First-principles data

- monoclinic HfTi2RuO8 (#6): MACE-MPA-0 (machine-learned potential) (remark: without LO-TO splitting) highest zone-center phonon 729 cm⁻¹
- trigonal CrNiSe2 (#164): PBEsol (remark: without LO-TO splitting) highest zone-center phonon 217 cm⁻¹
- monoclinic ordered Sc0.5Al0.5N (#12): PBE (remark: without LO-TO splitting) highest zone-center phonon 690 cm⁻¹
- monoclinic Mg4ZrSiO8 (#12): MACE-MPA-0 (machine-learned potential) (remark: without LO-TO splitting) highest zone-center phonon 687 cm⁻¹
- WMoN2 (Pmm2): PBEsol (remark: without LO-TO splitting) highest zone-center phonon 588 cm⁻¹
- Ga2TeSe (P3m1): PBEsol+D3 (remark: without LO-TO splitting) highest zone-center phonon 300 cm⁻¹
- tetragonal TeSe3 (#123), uniaxially strained by +1.6% along [001]: PET-OMAD-S (machine-learned potential) (remark: without LO-TO splitting) highest zone-center phonon 146 cm⁻¹
- rock-salt lanthanum monoselenide (#225): PBE (remark: without LO-TO splitting) highest zone-center phonon 177 cm⁻¹